Calculated properties

a-Al2O3–crystalline Nb3Hf interface, interfacial oxygen 2 nm⁻²; r²SCAN (remark: a learned potential made the glass; this method failed its lab check); Φ_m,eff: 3.961 eV
a-ZrO2–crystalline Zr3HfC4 interface, interfacial oxygen 4.5 nm⁻²; r²SCAN (remark: a learned potential made the glass; this method failed its lab check); Φ_m,eff: 3.541 eV